First-principles data

Within r2SCAN+rVV10//rev-vdW-DF2, Al(N(CH3)2)I2 adsorbed on the Al-terminated (110) surface of D0₂₃ ZrAl3 (remark: the same calculation in rev-vdW-DF2 missed its lab check on binding energies; some starts fell apart, so it may be short-lived) is found to have a harmonic free energy of adsorption at 10 Pa (200 °C) of -1.48 eV, a harmonic free energy of adsorption at 10 Pa (300 °C) of -1.18 eV and a harmonic free energy of adsorption at 10 Pa (400 °C) of -0.89 eV.